{"formula": "SrAuSi3", "sg": "I4mm, tetragonal", "case": "with +0.75% equibiaxial strain parallel to (001) in the ordered crystal's frame", "xc": "WC", "DOS within ~0.4 eV of EF [states/eV per atom]": 0.258}
{"formula": "monoclinic GaAlO3", "sg": "C2/m", "case": "(100) surface, 17.5 Å film", "xc": "DFT (PBE)", "remark": "doubtful: it includes the strain energy of another functional's geometry", "surface energy σ [J/m²]": 0.66}
{"formula": "InSb", "sg": "I-4m2, tetragonal", "case": "Sn incorporated on the In sublattice (Sn_In), 6.25% Sn doping, +1% biaxial strain in the (001) plane", "xc": "DFT (PBEsol)", "calculated energy of the lowest unoccupied state relative to the highest occupied state [eV]": 0.000}
{"formula": "ordered Sn0.5Ge0.5S2", "sg": "P2/m, monoclinic", "xc": "r²SCAN+rVV10", "calculated lowest direct band-gap energy E_dir [eV]": 1.301}
{"formula": "K2ReI6", "sg": "Fm-3m, cubic", "xc": "AM05", "total magnetic moment per atom [μ_B/atom]": 0.33}
{"formula": "Hg3Li", "sg": "P6_3/mmc, hexagonal", "case": "neutral Li on the Hg site (Li_Hg), Li-rich limit, 24-atom supercell", "xc": "PBE+D4", "remark": "doubtful: it includes the strain energy of another functional's geometry", "defect formation enthalpy ΔHf [eV]": -0.54}
{"formula": "Li4MgHg3", "sg": "Im-3m", "xc": "MACE-MPA-0 (machine-learned potential)", "ΔHf [eV atom⁻¹]": -0.30}
{"formula": "In2GaPAs2(010)", "sg": "Cm, monoclinic", "case": "8.3 Å thick", "xc": "DFT (PBEsol)", "ionization potential [eV]": 5.05}